optB88-vdW//r2SCAN+rVV10 gives the reaction Hf(MeCp)2Me(OMe) → Hf(MeCp)2(OMe)* + Me* (Hf(MeCp)2Me(OMe) = methoxo(methyl)bis(methylcyclopentadienyl)hafnium) at a full inhibitor layer of butylphosphonic acid (bound by BuPO3H2 → PC4H10O3* + ½ H2; 5.7 per nm²), less one molecule per cell, on bare Ru(0001) slab (1.57 nm² surface unit cell) (remark: not checked against measurements; a surface atom is drawn up, over an unknown barrier; from a constrained structure, not a true saddle; its electronic state is in doubt; the reference layer relaxed to a lower form) a transition-state energy (relative to the separated reactants) of 6.48 eV, an activation barrier (from the adsorbed state) of 7.57 eV and a shift of the transition-state energy by the inhibitor (inhibited less uninhibited surface, each at its best site) of 7.79 eV.